HSE06-D3(BJ)//r²SCAN+rVV10 predicts that pentakis(dimethylamido)tantalum adsorbed on a full inhibitor layer of acetic acid (bound by AcOH + OH* → C2H3O2* + H2O; 3.4 per nm²), less one molecule per cell, on amorphous SiO2 with 4.1 OH per nm² (1.45 nm² cell) (remark: not checked against measurements; one patch of a glass that a learned potential made; the slab has a lower form) has a molecular adsorption energy (negative if bound) of -0.89 eV. rev-vdW-DF2//r²SCAN+rVV10 predicts that tricarbonyl(2,3-dimethylbutadiene)ruthenium adsorbed on a full inhibitor layer of butanal (bound by butanal → C4H8O*; 0.9 per nm²) on amorphous Si3N4 with 4.3 NH2 and 4.3 NH per nm² (1.16 nm² cell) (remark: not checked against measurements; one patch of a glass that a learned potential made; the slab has a lower form) has a molecular adsorption energy (negative if bound) of -0.70 eV. optB88-vdW//r²SCAN+rVV10 predicts that tetrakis(dimethylamido)hafnium adsorbed on a full inhibitor layer of hexanethiol (bound by HexSH → C6H13S* + ½ H2; 6.1 per nm²) on bare W(110) (1.48 nm² cell) (remark: not checked against measurements) has a molecular adsorption energy (negative if bound) of -0.57 eV. RPBE//r²SCAN+rVV10 predicts that H2 adsorbed on a full inhibitor layer of 3-hexyne (bound by hexyne → C6H9* + ½ H2; 3.2 per nm²) on bare Ru(0001) (1.57 nm² cell) (remark: r2SCAN+rVV10 missed its lab check on layers' densities and losses) has a molecular adsorption energy (negative if bound) of 0.05 eV.